Computed values

Within DD-PBE0 on HSE06 geometries, the complex formed by titanium replacing silicon and a vacant carbon site in 4H-silicon carbide (4H polytype, charge +1, spin 1/2, on the hexagonal site of C and the quasi-cubic site of Si, about Cs symmetry, nucleus: Si with 3 C at 1.85 to 1.88 Å, 3.0 Å from the atom with the most spin, mean of 2 alike) is found to have an atomic spin population (Voronoi partitioning) of 0.062 electrons.
Within DD-PBE0 on HSE06 geometries, the complex formed by a substitutional tin dopant and a single vacancy in silicon (charge +1, spin 1/2, about C2h symmetry, nucleus: Si with 4 Si at 2.35 to 2.36 Å, 3.89 Å from the atom with the most spin, mean of 4 alike) (remark: sensitive to the k-mesh) is found to have an atomic spin population (Voronoi partitioning) of 0.019 electrons.
Within r²SCAN on HSE06 geometries, Al on Si's site next to C on Si's site in beta-Si3N4 (P63/m) (charge 0, spin 1/2, about C1 symmetry, nucleus: C with 3 N at 1.35 to 1.41 Å, part of the defect, 2.58 Å from the atom with the most spin) is found to have an atomic spin population (Voronoi partitioning) of -0.001 electrons.
Si on Hf's site next to interstitial N in monoclinic HfO2 (P21/c) (charge 0, spin 1/2, about C1 symmetry, nucleus: Si with 4 O at 1.68 to 1.85 Å and 1 N at 1.87 Å, part of the defect, 1.87 Å from the atom with the most spin) was studied in HSE06 (remark: this charge is never the stable one), where its atomic spin population (Voronoi partitioning) equals -0.003 electrons, its PAW-sphere s spin population of the atom equals -0.004 electrons, its p-orbital spin population in the atom's PAW sphere equals -0.006 electrons and its integrated d spin density inside the atomic PAW sphere equals 0.002 electrons.
Within DD-PBE0 on HSE06 geometries, a vacant oxygen site in ordered Hf0.5Zr0.5O2 (Pc, #7) (polar orthorhombic phase, Hf and Zr in alternate (001) planes, charge -1, spin 1/2, on the O site with 2 Hf and 2 Zr at a mean 2.19 Å, about C1 symmetry, nucleus: Zr with 6 O at 2.10 to 2.42 Å, with the most spin) is found to have an atomic spin population (Voronoi partitioning) of 0.291 electrons.
Within PBEsol on HSE06 geometries, the complex formed by tin replacing gallium and an oxygen self-interstitial in IGZO (P2/m, #10) (Ga and Zn ordered in rows, charge 0, spin 1/2, about C1 symmetry, nucleus: Sn with 6 O at 2.00 to 2.21 Å, part of the defect, 3.9 Å from the atom with the most spin) (remark: this charge is never the stable one) is found to have an atomic spin population (Voronoi partitioning) of 0.002 electrons.
Cu on Zn's site next to a vacancy of Zn in wurtzite ZnO (P63mc) (charge -1, spin 1, about Cs symmetry, nucleus: Cu with 4 O at 1.82 to 1.93 Å, part of the defect and with the most spin) was studied in r²SCAN on HSE06 geometries, where its atomic spin population (Voronoi partitioning) equals 0.886 electrons.
Within r²SCAN on HSE06 geometries, the complex formed by a fluorine interstitial and a fluorine interstitial in alpha-quartz silica (charge -1, spin 1/2, about C1 symmetry, nucleus: F with 1 Si at 1.66 Å, part of the defect, 3.49 Å from the atom with the most spin) (remark: this charge is never the stable one; HSE06, which gave the structure, may spread the hole too far) is found to have an atomic spin population (Voronoi partitioning) of 0.017 electrons.